DFT results

| compound | symmetry | method | bulk modulus K [GPa] |
|---|---|---|---|
| ThSc2 | R-3m | r2SCAN | 54 |